compound; space group; functional; remark; formation energy [eV/atom]
tetragonal InZnY2; P4/mmm; DFT (PBEsol); -; -0.48
tetragonal ZnRb2GeSe4; P4/nbm; PET-OMAD-S (machine-learned potential); -; -0.79
AuNi3Sn3; Cm; AM05; doubtful: it includes the strain energy of another functional's geometry; -0.21
trigonal Ru3Ti3C4; P3m1; optPBE-vdW; -; -0.04
tetragonal PdMn2Sc3; P4/mmm; MACE-MPA-0 (machine-learned potential); -; -0.29
trigonal Al2Ni3RhHf2; P3m1; DFT (PBEsol); -; -0.71
CaTiIrGa; F-43m; PET-OMAD-S (machine-learned potential); -; -0.38
rhombohedral PtHf3S4Te4; R3m; BEEF-vdW; doubtful: it includes the strain energy of another functional's geometry; -0.97
trigonal Al2Zn2MgCa; P-3m1; DFT (PBEsol); -; -0.18
Ca3PbSe4; I4/mmm; DFT (PBEsol); -; -1.65
tetragonal Cr2ThGe2; I4/mmm; r2SCAN meta-GGA; doubtful: it includes the strain energy of another functional's geometry; -0.49
orthorhombic InAg6Ni2; Immm; SOGGA; doubtful: it includes the strain energy of another functional's geometry; 0.10